{"compound": "rhombohedral perovskite LaAlO3", "system": "complex of magnesium incorporated on the aluminum sublattice and a vacancy on the oxygen sublattice, most favourable atomic arrangement for each defect charge", "method": "DD-r2SCAN", "remark": "rough, as the host's stress is far from linear; not checked against measurements", "relaxation volume (charge 0) [Å³]": 4.5}
{"compound": "bare CoSi2(111), ending in a Si-Co-Si trilayer", "system": "Cl atom (bonded to Si of the surface) of reacted WCl6 (split into Cl5W (on Co and Si) and Cl (on Si)), coverage 0.91 per nm²", "method": "r2SCAN on r2SCAN+rVV10 geometries", "remark": "other products may be lower", "Bader charge of Cl (ground state) [e]": -0.72, "Bader charge of Cl (with the core hole, counting its charge) [e]": -0.06, "adsorbate's gain of Bader electrons with the core hole (which overstates the charge transfer)": 0.49}
{"compound": "solution-phase oxidation by HO2⁻ of the Si–Si linkage in SiH(SiH3)2–SiH3 (a cluster mimicking silicon, with water as solvent)", "system": "1 extra explicit H2O, etchant concentration 1 mol/L, multi-step oxidative route", "method": "r2SCAN-D4/SMD//B3LYP-D4", "remark": "this method missed its lab check; with so few waters the separated reactants lie too high, so the etchant seems too reactive", "Gibbs energy of the reactant complex relative to the separated reactants (25 °C) [kJ/mol]": 27.9, "Gibbs energy of the intermediate relative to the separated reactants (with the bond whole, 25 °C) [kJ/mol]": 0.2, "Gibbs energy of the second transition state relative to the separated reactants (Si-O forms, Si-Si breaks and O-O breaks, 25 °C) [kJ/mol]": 0.9, "Gibbs energy of the product complex relative to the separated reactants (25 °C) [kJ/mol]": -483.4}
{"compound": "Fe-atom interstitial in amorphous SiCN:H film material with hydrogen concentration of 39 at.%", "system": "q = +3 e, Fermi level in mid-gap, arithmetic mean over the global-minimum sites of the cells", "method": "HSE06 on r2SCAN geometries", "remark": "not checked against measurements; the glass is a bond-switching model; charge or spin leaves the guest in some cells; an electronic state is unsure; the glass settled further in some cells; this method may prefer other sites", "solution energy (against a free Fe atom) [eV]": 2.96}
{"compound": "monoclinic ordered Ga0.125Al0.875N", "space_group": "Cm, no. 8", "system": "rhenium incorporated on the gallium sublattice, ordered alloy", "method": "DD-RSH-CAM", "distance from the Re atom to its nearest neighbour, N (charge +4) [Å]": 1.80, "displacement of the Re atom from the lattice site (charge +4) [Å]": 0.04, "distance from the Re atom to its nearest neighbour, N (charge +3) [Å]": 1.84, "displacement of the Re atom from the lattice site (charge +3) [Å]": 0.06, "distance from the Re atom to its nearest neighbour, N (charge +2) [Å]": 1.90, "displacement of the Re atom from the lattice site (charge +2) [Å]": 0.10}
{"compound": "zinc blende AlN co-doped with 4.17% Mg and 4.17% Ge on the cation sites", "system": "stress-free, Al44Mg2Ge2N48 SQS supercell, one configuration", "method": "GGA-PBEsol", "remark": "not checked against measurements", "lattice constant a [Å]": 4.392}
{"compound": "hexagonal Mo1 P1", "space_group": "P-6m2, no. 187", "system": "migration of the carbon interstitial, direction of maximum diffusivity, which lies in the (001) plane", "method": "RPBE + harmonic transition-state theory on rescaled r2SCAN geometries and vibrations", "remark": "not checked against measurements; most of the impurity would be trapped at vacancies, so a measured diffusivity would be lower", "log10 of the diffusivity in m²/s (100 °C)": -21.1, "log10 of the diffusivity in m²/s (400 °C)": -14.6, "log10 of the diffusivity in m²/s (800 °C)": -11.6, "activation energy of diffusion (Arrhenius slope at 400 °C) [eV]": 1.07, "log10 of the diffusion prefactor D0 in m²/s (400 °C)": -6.5}
{"compound": "F out-diffusion at the Si/Ti-terminated C54-TiSi2(131) surface", "system": "axes a < b < c, the most weakly bound atom of an adsorbed layer of 9.5 F atoms/nm² (7 per cell), with the others left on the surface, from its most stable site up to 2.15 Å deep to that on the surface", "method": "rev-vdW-DF2", "remark": "not checked against measurements; metastable, as a structure with a displaced host atom lies over 1 eV lower; the saddle leads to a state with another adatom moved", "overall barrier (without zero-point energy) [eV]": 0.09}
{"compound": "cubic C1 Ta1", "space_group": "Fm-3m, no. 225", "system": "sheared along [110] on (001), cell otherwise free to relax", "method": "GGA-PBEsol", "true shear stress (at 1.4% shear strain) [GPa]": 2.58, "true shear stress (at 3.5% shear strain) [GPa]": 6.52, "true shear stress (at 7% shear strain) [GPa]": 12.9, "true shear stress (at 10.5% shear strain) [GPa]": 18.8, "true shear stress (at 14% shear strain) [GPa]": 24.7, "true shear stress (at 17.5% shear strain) [GPa]": 29.7}
{"compound": "pristine α-Al2O3(0001)", "system": "band of the C-H stretch of CH3 bonded to N (the lower in wavenumber of 2 such; 4 modes per cell) at the reacting site after the step SiMe2(NMe2)2 → SiMe2(NMe2)* + NMe2*, computational cell 1.4 nm² in area", "method": "GGA-PBEsol", "remark": "not checked against measurements; other bonds also changed, which the equation doesn't show; the product may have lower forms; rough, from few k-points", "infrared intensity (per cell, summed over both in-plane directions) [km/mol]": 560}
{"compound": "O1 Zn1", "system": "complex of silver incorporated on the zinc sublattice and a vacancy on the oxygen sublattice, net spin moment: 1 μB for charge +2, 0 μB for charge +1", "method": "DD-r2SCAN", "remark": "the carrier changes its orbital on the way; such barriers missed their lab check, and real ones can be far lower", "classical capture barrier from the configuration-coordinate curves (electron capture at charge +2) [eV]": 1.80, "Marcus capture barrier (electron capture at charge +2) [eV]": 0.91, "Marcus capture barrier (hole capture at charge +1) [eV]": 0.02}
{"compound": "F-decorated V_O near the interface between amorphous Al2O3 and the (-201) face of β-Ga2O3", "system": "at a depth of 3.1 Å in amorphous Al2O3 from interface 1", "method": "HSE", "remark": "one site in one model; a lower structure may be missing; not checked against measurements", "binding energy (positive if bound) relative to interstitial F 5.2 Å into the amorphous Al2O3 (Fermi level at the VBM of β-Ga2O3) [eV]": 2.55, "binding energy (positive if bound) relative to interstitial F 5.2 Å into the amorphous Al2O3 (Fermi level at mid-gap of β-Ga2O3) [eV]": 2.55, "binding energy (positive if bound) relative to interstitial F 5.2 Å into the amorphous Al2O3 (Fermi level at the CBM of β-Ga2O3) [eV]": 2.55}